First-principles data

4H-SiC, F–Ge complex (F_C–Ge_Si), 4H polytype, charge 0, spin 1/2, on the hexagonal site of Si and the quasi-cubic site of C, about C1 symmetry, nucleus: Si with 4 C at 1.86 to 1.89 Å, 3.33 Å from the atom with the most spin by DD-PBE0 on HSE06 geometries (remark: the isotropic part lacks core polarization) → isotropic ²⁹Si hyperfine coupling a -42.3 MHz, axial ²⁹Si hyperfine coupling b (A∥ = a + 2b) -3.51 MHz
diamond cubic Si [Fd-3m, #227], substitutional Au dopant next to vanadium at an interstitial site, charge 0, spin 1, about C3v symmetry, nucleus: Si with 4 Si at 2.33 to 2.36 Å, 4.79 Å from the atom with the most spin, mean of 3 alike by PBEsol on HSE06 geometries (remark: the isotropic part lacks core polarization) → isotropic ²⁹Si hyperfine coupling a -15.0 MHz, axial ²⁹Si hyperfine coupling b (A∥ = a + 2b) -0.77 MHz